Calculated properties

crystal	case	functional	quadrupole coupling eQVzz/h of ⁶⁹Ga [MHz]	field-gradient asymmetry η	net spin on the atom (in its Voronoi cell) [electrons]	net s spin on the atom (in its PAW sphere) [electrons]
beta-Ga2O3	Pd-for-Ga substitution, charge 0, spin 1/2, on the Ga site with 6 O at a mean 2.00 Å, about C1 symmetry, nucleus: Ga with 6 O at 1.89 to 2.10 Å, 3.08 Å from the atom with the most spin	HSE06	-10.2	0.76	0.000	-0.001